{"compound": "BST 50/50 (BaSrTi2O6)", "space_group": "P4/mmm", "system": "+1% [001] uniaxial strain", "method": "PET-OMat-S (machine-learned potential)", "cell volume per atom [A^3/atom]": 12.8}